Calculated properties

Pb₂SbNbO₆ in Amm2, orthorhombic, +0.8% biaxial strain in the (001) plane by DFT (PBEsol) → d_max from Sb to its first coordination shell 2.112 Å, strain perpendicular to the (001) plane -0.343 %
InGa3N3Sb in Pmm2, +0.8% uniaxial strain along [100] by DFT (PBE) → d_max from Sb to its first coordination shell 3.289 Å, mean ε_trans -0.315 %
BiSbSe3 in Cc, +1% biaxial strain in the (100) plane by DFT (PBE) → d_max from Sb to its first coordination shell 2.745 Å, strain perpendicular to the (100) plane -0.892 %
valentinite (Sb₂O₃), +1% biaxial strain in the (010) plane by DFT (PBEsol) → d_max from Sb to its first coordination shell 2.060 Å, strain perpendicular to the (010) plane -0.055 %
Bi₅SbSe₄Te₅ in Cm, monoclinic, -1.2% biaxial strain in the (001) plane by PBE+D3(BJ) → d_max from Sb to its first coordination shell 3.162 Å, strain perpendicular to the (001) plane 1.316 %
MoSb₂ in Pnnm, orthorhombic, -1.6% biaxial strain in the (001) plane by DFT (PBEsol) → d_max from Sb to its first coordination shell 3.212 Å, strain perpendicular to the (001) plane 1.388 %
Al₃AsSb₂ in Imm2, orthorhombic by DFT-LDA → d_max from Sb to its first coordination shell 2.653 Å
NaSb in P21/c, +1.5% uniaxial strain along [100] by DFT (PBE) → d_max from Sb to its first coordination shell 3.432 Å, mean ε_trans -0.494 %
Ga₂InAsSb₂ in Cm, monoclinic, +2.4% uniaxial strain along [100] by DFT (PBEsol) → d_max from Sb to its first coordination shell 2.844 Å, mean ε_trans -0.523 %
TaSbO₅ in Pm, monoclinic by DFT (PBE) (remark: doubtful) → d_max from Sb to its first coordination shell 2.131 Å
Sn₂AuSb₂ in C222, orthorhombic, -0.75% uniaxial strain along [100] by DFT (r2SCAN) → d_max from Sb to its first coordination shell 3.103 Å
Ge₂BiSb₃Te₈ in Cm, monoclinic, at 3 GPa by DFT (r2SCAN) → d_max from Sb to its first coordination shell 3.207 Å, volume change -7.250 %